Computed values

binary-encounter-Bethe (BEB) theory on G0W0 levels//ωB97X-D3(BJ) run on gaseous Zr(NH2)4, name: tetraamidozirconium (remark: not checked against measurements) finished: total electron-impact ionization cross section at 10 eV = 0.377 Å², total electron-impact ionization cross section at 12 eV = 1.52 Å², total electron-impact ionization cross section at 15 eV = 3.70 Å², total electron-impact ionization cross section at 20 eV = 7.42 Å², total electron-impact ionization cross section at 30 eV = 12.3 Å², total electron-impact ionization cross section at 50 eV = 16.3 Å²
binary-encounter-Bethe (BEB) theory on G0W0 levels//ωB97X-D3(BJ) run on gaseous ZnEtI, name: ethyliodozinc (remark: not checked against measurements) finished: total electron-impact ionization cross section at 10 eV = 0.142 Å², total electron-impact ionization cross section at 12 eV = 1.29 Å², total electron-impact ionization cross section at 15 eV = 3.38 Å², total electron-impact ionization cross section at 20 eV = 6.69 Å², total electron-impact ionization cross section at 30 eV = 11.1 Å², total electron-impact ionization cross section at 50 eV = 14.1 Å²
binary-encounter-Bethe (BEB) theory on G0W0 levels//ωB97X-D3(BJ) run on gaseous InH2(SiMe3), name: dihydrido(trimethylsilyl)indium (remark: not checked against measurements) finished: total electron-impact ionization cross section at 10 eV = 0.290 Å², total electron-impact ionization cross section at 12 eV = 1.29 Å², total electron-impact ionization cross section at 15 eV = 3.43 Å², total electron-impact ionization cross section at 20 eV = 7.95 Å², total electron-impact ionization cross section at 30 eV = 13.8 Å², total electron-impact ionization cross section at 50 eV = 18.2 Å²